Computed values

monoclinic ZrO2 [P21/c], oxygen vacancy complexed with a substitutional niobium impurity at the zirconium site, charge 0, spin 1/2, on the O site with 4 Zr at a mean 2.21 Å, about C1 symmetry, nucleus: Nb with 6 O at 2.04 to 2.26 Å, part of the defect and with the most spin
functional: DD-PBE0 on HSE06 geometries
remark: transition-metal guests' couplings missed their lab check; the orbital term is left out, and may be large
dipolar ⁹³Nb hyperfine coupling T (A∥ = A_iso + 2T): -89.0 MHz